Calculations on an O atom (bonded to C, and to Ti of the surface) of intact adsorbed butanal on hydroxylated anatase TiO2(001) surface (4.7 terminal OH/nm²) (coverage 0.78 per nm²) with r2SCAN+rVV10 (remark: the real surface's full reconstruction is left out; at best metastable, as a reacted form is lower; a bond of the surface opens) yield an O–C bond length of 1.38 Å, a length of the O-Ti bond to the substrate of 1.86 Å and a height above the topmost non-hydrogen atom of the adsorbate-free surface of -0.6 Å.

Calculations on the band of the Si-N stretch of NH2 bonded to Si (2 modes per cell) on amorphous Si2N2O surface terminated with 1.7 NH2, 3.4 OH and 3.4 NH groups per nm² (1.2 nm² cell) with r2SCAN+rVV10 (remark: not checked against measurements; one small patch, and a learned potential made the glass) yield a per-cell infrared absorption intensity for light polarized normal to the surface of 48 km/mol.

With r2SCAN, we obtain for an O atom (bonded to 3 Ga; 2.33 Å from the defect) at an O vacancy (charge +2; the missing O was bonded to 3 Ga; nearest metals Ga at 1.8 Å, Ga at 2.3 Å, Ga at 2.4 Å, Ga at 2.5 Å and In at 3.5 Å) in amorphous In-Ga oxide (In:Ga = 1:5) (remark: not checked against measurements; a learned potential made the glass; without the cell's charged background, about 0.2 eV higher per unit of positive charge; with the core hole its sign may differ) an initial-state O 1s core-level binding energy shift relative to the O average in the defect-free film of 0.42 eV and a ΔEB(O 1s, initial state) with respect to the same site in the defect-free cell of 0.55 eV.

With PBE0-D3(BJ)/SMD//B3LYP-D4 with no outer waters and a literature proton hydration energy, we obtain for the formation of [AsO2(C2O4)(OH)]²⁻ from [As(C2O4)(OH)4]⁻ in water with release of H2O and H⁺ (ligand, in any protonation state: oxalate) (remark: the same calculation in ωB97M-V/SMD missed its lab check; the method's mean absolute error on like measurements is 4.1 log units) a −log₁₀ Ka (T = 25 °C) of 11.5.

Calculations on F on O's site in amorphous InGaZnO4 (at an O site originally bonded to Ga at 1.85 Å, Ga at 1.86 Å, Zn at 2.11 Å) with HSE06 (relaxed in HSE06) (remark: a learned potential made the glass; not checked against measurements; one site in one model) yield a Fermi level, counted upwards from the conduction band minimum, at which the ion takes two electrons and parts into a neutral O vacancy and a distant ion (charge +1) of 0.46 eV.

With LAK ΔSCF on r2SCAN geometries, we obtain for an O atom (neighbours Ga at 2.08 Å (which has 5 O), In at 2.17 Å (4 O), In at 2.25 Å (5 O), In at 2.32 Å (6 O); 3.05 Å from the defect) at an O vacancy (charge +2; the missing O was bonded to 3 In; nearest metals In at 2.3 Å, In at 2.6 Å, Ga at 2.9 Å, In at 3.3 Å and Ga at 3.4 Å) in a-In-Ga-O (cation ratio In:Ga = 2:1) (remark: not checked against measurements; a learned potential made the glass; without the cell's charged background, about 0.2 eV higher per unit of positive charge) an O 1s core-level binding energy shift relative to the O average in the defect-free film of 0.02 eV.

Calculations on a Ga atom (bonded to 4 O; 3.52 Å from the defect) at an O vacancy holding two H (charge 0; as two H on metals; the missing O was bonded to 2 Ga and 1 Zn; nearest metals Ga at 1.8 Å, Zn at 2.0 Å, Zn at 3.0 Å, Zn at 3.1 Å and Ga at 3.2 Å) in a-Ga-Zn-O (cation ratio Ga:Zn = 1:1) with LAK on r2SCAN geometries (remark: such values missed their lab check; a learned potential made the glass; includes a lasting rearrangement of the glass; the sign means little, as η is near 1) yield a C_Q(⁷¹Ga) of 11.9 MHz.

Calculations on an ordered monolayer of the sulfonic acid C6H6O3S (R-SO3H → RSO3* + ½ H2, R = phenyl) on clean Rh(111) (3.22 molecules per nm², 1 per cell) with rev-vdW-DF2 yield an average number of molecule–surface bonds of 3 per molecule and a mean bonding distance between oxygen in the molecule and rhodium in the surface of 2.21 Å.